DFT results

At the r2SCAN+rVV10 level, AuGaO$_{3}$ (Pmma) shows a volume of 13.0 Å³ per atom.
According to Boltzmann equation in r2SCAN, triclinic bismuth tantalate (temperature: 300) has a mean lattice thermal conductivity in r2SCAN at 300 K of 2.12 W/(m K), a lattice thermal conductivity in its worst direction at 300 K by the Boltzmann equation in r2SCAN of 1.80 W/(m K), a ratio of the best direction's lattice thermal conductivity to the worst's at 300 K by the Boltzmann equation in r2SCAN of 1.39, a mean width of the phonons, as a share of their frequency, in r2SCAN at 300 K of 4.0 % and a share of the lattice thermal conductivity that is tunnelling between modes at 300 K by the Boltzmann equation in r2SCAN of 31 %.